PBEsol predicts that a CaHfV2O8(1 0 0) slab in No. 119 (3.5 Å thick film) has a theoretical bandgap energy of 2.68 eV.
r2SCAN predicts that a neutral copper-on-zirconium antisite defect (site 2 of 2) in ZrCuGa in No. 44 (24-atom host supercell) has a density of states within about 0.4 eV of the Fermi energy of 0.560 states/eV per atom.
vdW-DF2 predicts that a Sc5Co4Pd(1 1 0) slab in No. 123 (4.3 Å thick film) has an E_vac − E_F of 2.76 eV.
HSE06 predicts that V3GaO8 in No. 1 has a theoretical energy gap between occupied and unoccupied states of 0.868 eV and a highest spin moment of any atom of 0.799 μB.
r2SCAN gives a neutral helium interstitial in ScNiF5 in No. 15 (28-atom host supercell) (remark: not the ground state) a total spin moment m_s of the cell of 8 μB and a highest spin moment of any atom of 1.763 μB.
PBEsol predicts that a SnGe3(1 1 0) slab in No. 25 (H-terminated 10.6 Å slab) has an electron affinity (EA) of 3.69 eV.
r2SCAN predicts that Cd substituting for Fe in Sc2FeS4 in I41/amd (1 in 4) (remark: doubtful: the average over energy may be far from the value at the Fermi level itself, and can even change the other way) has a density of states within about 0.4 eV of the Fermi energy of 0.141 states/eV per atom and a spin polarization near E_F of -95.20 %.
LDA predicts that chlorine substituting for tellurium in Sc2AsTe in No. 166 (1 in every 7 substituted) has a density of states within about 0.4 eV of the Fermi energy of 0.500 states/eV per atom.